| crystal | theory | remark | result |
|---|---|---|---|
| a-As₂₇Ge₁₅Se₄₃Te₁₅ | r2SCAN+rVV10 | a learned potential made the glass | density 4.57 g/cm^3 |
| amorphous 78HfO₂-22La₂O₃ (mol%) | r2SCAN+rVV10 | a learned potential made the glass | density 8.170 g/cm^3; Young's modulus E 118.305 GPa; average cation coordination 6.580; mean bond length 2.257 Å; ΔE_f -3.766 eV/atom |
| amorphous 28.9In₂O₃-51.9SnO₂-19.3Ga₂O₃ (mol%) | r2SCAN+rVV10 | a learned potential made the glass | density 6.452 g/cm^3; Young's modulus E 118.203 GPa; average cation coordination 5.505; mean bond length 2.067 Å; ΔE_f -1.826 eV/atom |
| amorphous 60.4SiO₂-18.3Ta₂O₅-21.3HfO₂ (mol%) | r2SCAN+rVV10 | a learned potential made the glass | density 4.91 g/cm^3 |
| a-As₂₇Sb₂₃Se₅₀ | r2SCAN+rVV10 | a learned potential made the glass | density 4.97 g/cm^3 |
| amorphous Si50Al36Ti14 oxide | r2SCAN+rVV10 | a learned potential made the glass | density 2.71 g/cm^3 |
| amorphous As21Se79 | a learned potential | - | density 4.172 g/cm^3; number density n 32.158 atoms/nm³; average number of nearest neighbors per atom 2.212 |
| amorphous 57.5SiO₂–18.3CaO–9.9MgO–11Na₂O–3.3Li₂O (mol%) | r2SCAN+rVV10 | a learned potential made the glass | density 2.56 g/cm^3 |
| amorphous Si89Y11 oxide | r2SCAN+rVV10 | a learned potential made the glass; the cells have voids | density 2.54 g/cm^3 |
| amorphous Sb5Se61S34 | r2SCAN+rVV10 | a learned potential made the glass | density 3.64 g/cm^3 |
| a-Fe₅₇B₂₅P₁₈ | r²SCAN | a learned potential made the glass | density 6.46 g/cm^3 |
| amorphous 79Al₂O₃-21P₂O₅ (mol%) | r2SCAN+rVV10 | a learned potential made the glass | density 2.85 g/cm^3 |
| a-Ge₁₉As₁₇S₃₃Se₃₁ | r2SCAN+rVV10 | a learned potential made the glass | density 3.56 g/cm^3 |
| amorphous 53.3HfO₂-24.4TiO₂-11.1La₂O₃-11.1BaO (mol%) | r2SCAN+rVV10 | a learned potential made the glass | density 7.02 g/cm^3 |
| amorphous 50.4Al₂O₃-49.6GeO₂ (mol%) | r2SCAN+rVV10 | a learned potential made the glass | density 3.844 g/cm^3; Young's modulus E 131.474 GPa; average cation coordination 4.679; mean bond length 1.814 Å; ΔE_f -2.660 eV/atom |
| Co₆₁Ni₂₉Ta₁₀ amorphous alloy | r²SCAN | a learned potential made the glass; some cells are partly ordered | density 10.2 g/cm^3 |
| amorphous 78SiO₂-22Al₂O₃ (mol%) | r2SCAN+rVV10 | a learned potential made the glass | density 2.393 g/cm^3; Young's modulus E 79.602 GPa; average cation coordination 4.047; mean bond length 1.673 Å; ΔE_f -3.000 eV/atom |
| amorphous 70.1HfO₂-16.2Ta₂O₅-13.6La₂O₃ (mol%) | r2SCAN+rVV10 | a learned potential made the glass | density 8.42 g/cm^3 |
| amorphous 77SiO₂-23TiO₂ (mol%) | r2SCAN+rVV10 | a learned potential made the glass | density 2.45 g/cm^3 |
| a-Hf₀.₃₉La₀.₃₁Zr₀.₃O₀.₉₆₁N₀.₅₈₉ | r2SCAN+rVV10 | a learned potential made the glass | density 7.345 g/cm^3; Young's modulus E 114.968 GPa; average cation coordination 5.975; mean bond length 2.259 Å; ΔE_f -2.908 eV/atom |
| a-As₄₅Se₃₈S₁₇ | r2SCAN+rVV10 | a learned potential made the glass | density 4.111 g/cm^3; Young's modulus E 16.194 GPa; average number of nearest neighbors per atom 2.460; mean bond length 2.395 Å; ΔE_f -0.039 eV/atom |
| amorphous 88.3SiO₂-11.7Al₂O₃ (mol%) | r2SCAN+rVV10 | a learned potential made the glass | density 2.321 g/cm^3; Young's modulus E 70.905 GPa; average cation coordination 4.005; mean bond length 1.648 Å; ΔE_f -2.987 eV/atom |
| amorphous Bi50Pb50 oxide | r2SCAN+rVV10 | a learned potential made the glass; the cells have voids | density 8.19 g/cm^3 |
| amorphous 56.2ZnO-20.8GeO₂-18.7SnO₂-4.2In₂O₃ (mol%) | r2SCAN+rVV10 | a learned potential made the glass | density 5.723 g/cm^3; Young's modulus E 97.033 GPa; average cation coordination 4.797; mean bond length 1.990 Å; ΔE_f -1.684 eV/atom |
| amorphous Si50Al34P16 oxide | r2SCAN+rVV10 | a learned potential made the glass | density 2.445 g/cm^3; Young's modulus E 74.885 GPa; average cation coordination 4.088; mean bond length 1.659 Å; ΔE_f -2.910 eV/atom |
| amorphous Si53Al32Sc15 oxynitride with 20% N | a learned potential | - | density 2.802 g/cm^3; number density n 79.478 atoms/nm³; mean coordination of the cations 4.358 |
| amorphous 52SnO₂-35ZnO-13WO₃ (mol%) | r2SCAN+rVV10 | a learned potential made the glass | density 6.563 g/cm^3; Young's modulus E 105.374 GPa; average cation coordination 5.323; mean bond length 2.020 Å; ΔE_f -1.803 eV/atom |
| a-Sn₃₃.₃₃O₆₆.₆₇ | r2SCAN+rVV10 | a learned potential made the glass | density 6.65 g/cm^3 |
| a-As₃₉Se₄₈Te₁₃ | r2SCAN+rVV10 | a learned potential made the glass | density 4.661 g/cm^3; Young's modulus E 15.755 GPa; average number of nearest neighbors per atom 2.403; mean bond length 2.479 Å; ΔE_f -0.003 eV/atom |
| a-Sb₃₄In₁₁Te₅₅ | r2SCAN+rVV10 | a learned potential made the glass | density 5.90 g/cm^3 |
| amorphous Sb10Se90 | r2SCAN+rVV10 | a learned potential made the glass | density 4.44 g/cm^3 |
| a-W₅₀B₄₀Ta₁₀ | r²SCAN | a learned potential made the glass | density 15.4 g/cm^3 |